DFT results

When Rb in Im-3m (at 3 GPa) is calculated with PBE+SOC, the computed band gap is 0.00 eV. As measured, Rb (Im-3m) at ambient pressure has a band gap of 0 eV (a metal, no gap).

We ran PBE0@PBE on AlGa$_{2}$Sb$_{3}$ in Imm2 and found that its computed band gap is 1.70 eV.